Computed values

We ran ωB97M-V//ωB97X-D3(BJ) on the gas-phase dissociation Mo(O)MeCl⁻ → MoOCl⁻ + CH3 (remark: not checked against measurements; a ground state's spin is unsure) and found that its dissociation energy at 0 K is 2.93 eV. We ran ωB97M-V//ωB97X-D3(BJ) on the gas-phase fragmentation [GeH3(NCO)]⁺ → [GeH3]⁺ + NCO (remark: not checked against measurements) and found that its dissociation energy at 0 K is 1.65 eV. When the gas-phase dissociation AlH2(PH3)⁺ → AlH2⁺ + PH3 is calculated with ωB97M-V//ωB97X-D3(BJ) (remark: not checked against measurements), the dissociation energy at 0 K is 1.67 eV. We ran ωB97M-V//ωB97X-D3(BJ) on the gas-phase dissociation Ta(O)H(OiPr)2⁻ → TaH(OiPr)2⁻ + O (remark: not checked against measurements; the ion is at best metastable; a dipole-bound anion wouldn't show in this basis) and found that its dissociation energy at 0 K is 8.10 eV. When the gas-phase dissociation BH2(OH2)⁺ → BH2⁺ + H2O is calculated with ωB97M-V//ωB97X-D3(BJ) (remark: not checked against measurements), the dissociation energy at 0 K is 3.21 eV. We ran ωB97M-V//ωB97X-D3(BJ) on the gas-phase dissociation P(SiH3)2⁺ (rearranged) → P(SiH3) + SiH3⁺ (remark: not checked against measurements) and found that its dissociation energy at 0 K is 3.60 eV. We ran ωB97M-V//ωB97X-D3(BJ) on the gas-phase dissociation PH(SiH3)⁺ (rearranged) → P(SiH3) + H⁺ (remark: not checked against measurements) and found that its dissociation energy at 0 K is 9.09 eV. When the gas-phase dissociation AlCl2(NEt2)⁻ → AlCl(NEt2) + Cl⁻ is calculated with ωB97M-V//ωB97X-D3(BJ) (remark: not checked against measurements), the dissociation energy at 0 K is 2.21 eV. When the gas-phase dissociation TiCp(NMe2)⁻ → Ti(NMe2) + Cp⁻ is calculated with ωB97M-V//ωB97X-D3(BJ) (remark: not checked against measurements; a ground state's spin is unsure; more diffuse functions might bind the anion more), the dissociation energy at 0 K is 2.61 eV. When OAc⁻ loss from GeCl3(OAc)⁻ to form GeCl3 in the gas phase is calculated with ωB97M-V//ωB97X-D3(BJ) (remark: not checked against measurements), the dissociation energy at 0 K is 2.41 eV. When the gas-phase dissociation TeEtF⁻ → TeEt + F⁻ is calculated with ωB97M-V//ωB97X-D3(BJ) (remark: not checked against measurements), the dissociation energy at 0 K is 1.19 eV. We ran ωB97M-V//ωB97X-D3(BJ) on the gas-phase dissociation SiMe2(OH)2⁺ → SiMe(OH)2⁺ + CH3 (remark: not checked against measurements) and found that its dissociation energy at 0 K is 0.75 eV.